First-principles data

Task: estimate the GGA-PBEsol result for Fr<sub>2</sub>MnCl<sub>6</sub> (Fm-3m, cubic).
Answer: atomic volume 30.3 Å³/atom

Q: What does M11-L give for Ti<sub>2</sub>NbV<sub>2</sub>Fe (C2/m, monoclinic) (-4.5% (100) biaxial strain)?
A: The DOS within ~0.2 eV of E<sub>F</sub> is 0.843 states/eV per atom.

Q: What does WC give for HfZn (P4/mmm, tetragonal) (constrained to the TiZn lattice)?
A: The calculated bandgap is 0.00 eV.

Task: estimate the r2SCAN+rVV10 result for Nb<sub>5</sub>Ni (Cmmm, orthorhombic) (pressure: 10 GPa).
Answer: DOS within ~0.2 eV of E<sub>F</sub> 0.882 states/eV per atom

Task: estimate the HSE result for α-AgGaO<sub>2</sub>.
Answer: lowest Γ-point phonon frequency excluding acoustic modes (imaginary reported as negative) 81.18 cm⁻¹

Q: What does r²SCAN give for LaYCu<sub>2</sub>O<sub>4</sub> (P-3m1, trigonal) (remark: without LO-TO splitting)?
A: The top zone-centre optical mode is 720 cm⁻¹.

Q: What does SevenNet-0 (machine-learned potential) give for MnGa<sub>4</sub> (Pnnm, orthorhombic) (remark: not the ground state)?
A: The atomic volume is 17.6 Å³/atom.

Task: estimate the PBEsol+SOC result for HfTaCS (P-6m2, hexagonal).
Answer: DOS within ~0.2 eV of E<sub>F</sub> 0.332 states/eV per atom